First-principles data

With r²SCAN+U+rVV10, we obtain for Ag2PbMnBr8 [P2/m] a d_NN(Mn–Br) of 2.64 angstrom, a d_NN(Ag–Br) of 2.68 angstrom and a d_NN(Pb–Br) of 2.91 angstrom.
With r²SCAN+U, we obtain for ZnV3O8 [P21/m] a density ρ of 3.78 g/cc.
With DFT (r2SCAN), we obtain for La₂Ga₄O₉ [#55] a density of states effective mass for electrons of 0.39 m₀, a conduction-band effective DOS at 300 K of 6.1e+18 cm^-3, an energy distance from the lowest conduction band to the next of 0.71 eV, a hole effective mass m_p* of 14 m₀, an effective hole mass for density of states calculations of 17 m₀ and a N_V (300 K) of 1.8e+21 cm^-3.
With DFT (r2SCAN), we obtain for Ru₂RhAl₃ [#123] a reflectance trough wavelength of 570 nm and a R_min at the reflectivity dip of 36 %.
Calculations on Ba₂Mg₂Sb₂O [#194] with r²SCAN+rVV10 yield a ΔE_hull of 78 meV atom⁻¹, a cohesive energy per atom of 3.98 eV/atom, a density ρ of 4.89 g/cc and an energy of formation including the spin-orbit interaction of -1.618 eV/atom.
With DFT (r2SCAN), we obtain for Ba₂Au₄ZnSn₃ [#115] a volume-specific absorption cross-section σ_abs/V of a small sphere in H₂O (400–700 nm) of 21 μm²/μm³ and a volume-specific absorption cross-section σ_abs/V of a small sphere in H₂O (700–1350 nm) of 6.3 μm²/μm³.
With DFT (r2SCAN), we obtain for BaAu₂As₂ [#12] a CIELAB lightness L* of 68, an a* (CIELAB colour) of 0.00, a yellowness (b*) of -3 and a metric chroma C*_ab of 3.
Calculations on CsMnTiS3 [P-1] with DFT (r2SCAN) yield a sulfur 3p occupation number per atom of 4.9 and a centroid of the occupied S 3p PDOS (E_VBM = 0) of -3.53 eV.
With r²SCAN+U+rVV10, we obtain for MnTiF₆·6H₂O [#148] a heat of formation of -1.80 eV/atom.
With DFT (r2SCAN), we obtain for Ba₂ZnGa [#11] a DOS at the Fermi level of 0.71 per eV per atom.
Calculations on C₃₆H₂₆Br₂N₂O₈ [#2] with r²SCAN+rVV10 yield a nitrogen 2p occupation number per atom of 3.5, a centroid of the occupied N 2p PDOS (E_VBM = 0) of -6.77 eV, a bromine 4p occupation number per atom of 5.0 and a centroid of the occupied Br 4p PDOS (E_VBM = 0) of -2.61 eV.
Calculations on VPd6Hg [P4/mmm] with DFT (r2SCAN) yield a DOS at the Fermi level of 0.61 per eV per atom.
With r²SCAN+U, we obtain for V3MoO6 [R3] a heat of formation of -2.35 eV/atom.
Calculations on CaNi₂Si [#59] with DFT (r2SCAN) yield an electric field gradient V_zz at Ca of -4.04 ×10²¹ V/m², an asymmetry parameter of the electric field gradient at Ca of 0.18, a magnitude of the Ca quadrupole coupling constant of 3.98 MHz, a highest nuclear quadrupole resonance frequency of calcium of 0.851 MHz, an electric field gradient V_zz at Ni of 5.34 ×10²¹ V/m² and an asymmetry parameter of the electric field gradient at Ni of 0.35.
Calculations on Pb₂ZrTiO₆ [#160] with GW (G0W0@r²SCAN) yield a calculated energy gap of 4.20 eV.
Calculations on C11H14Cl2O [P21] with r²SCAN+rVV10 yield a mean Bader charge on carbon atoms of 0.09 e, a mean Bader charge on hydrogen atoms of 0.04 e, a mean Bader charge on oxygen atoms of -1.20 e and a mean Bader charge on chlorine atoms of -0.23 e.